{"formula": "WF₅(ads) on Si-terminated WSi₂(112), tetragonal phase", "xc": "rev-vdW-DF2", "remark": "some starts fell apart, so it may be short-lived", "shortest bond from adsorbate W to surface Si [Å]": 2.54, "shortest bond from adsorbate W to surface W [Å]": 3.12, "shortest bond from adsorbate F to surface Si [Å]": 1.70, "longest W-F bond length within the adsorbate [Å]": 2.42}